DFT results

compound & symmetry & case & functional & atomic volume [Å³ per atom] \\
\hline
BaAl$_2$TiO$_6$ (barium aluminum titanium oxide) & R-3 & R-3 order with 33% unlike pairs & MACE-MPA-0 (machine-learned potential) & 14.5 \\
Mn-Pd-Cu compound MnPd$_4$Cu & P-1 & - & MACE-MPA-0 (machine-learned potential) & 14.8 \\